r²SCAN gives AlGaN2 (space group P3m1) (1 + 1 superlattice) a volume per atom of 10.9 Å³ per atom.